Simulation summary

| formula | case | functional | remark | result |
|---|---|---|---|---|
| the gas-phase dissociative ionization e⁻ + GaMe(NMe2) → GaMe⁺ + NMe2 + 2 e⁻ | - | CCSD(T)//ωB97X-D3(BJ) | not checked against measurements | thermodynamic energy threshold E_thr at 0 K 9.50 eV |
| O segregated to the coincidence interface between Mo(110) and Ru(0001) | Γ = 1/1.05 atoms/nm², 15:16 interface supercell, twisted by 24.7°, Ru lattice strained 3% and 0.9% | RPBE | the same calculation in r2SCAN missed its lab check; an idealized interface, with no sites tried inside the Ru | Rice-Wang embrittlement energy per solute atom, signed negative for embrittlers and positive for cohesion enhancers, solute ending up on the Mo fracture surface -3.14 eV |